Within PET-MAD-S 1.6 (machine-learned potential), MgZr4InC2 (P-6m2) (remark: without LO-TO splitting) is found to have a highest zone-center phonon frequency of 536 cm-1.